First-principles data

Crystal	Space group	Case	Functional	Remark	Result
YFeCd5	P4/mmm	-	r2SCAN	not the ground state	volume 22.4 Å³ per atom
Ge3Si3N8	R3	+3% uniaxial strain along [0001], other dimensions held	LDA	doubtful	hole eff. mass (directional harmonic avg.) 1.287 m_e